Calculated properties

amorphous In-Zn-O with In:Zn = 1:5, Zn atom (bonded to 4 O; 3.50 Å from the defect) at an O vacancy holding two H (charge +2; as one H on metal and a hydroxyl; the missing O was bonded to 2 In and 2 Zn; nearest metals Zn at 1.8 Å, In at 2.4 Å, In at 2.4 Å, Zn at 2.8 Å and Zn at 3.6 Å) by LAK on r2SCAN geometries (remark: such values missed their lab check; a learned potential made the glass) -> C_Q(⁶⁷Zn) 14.5 MHz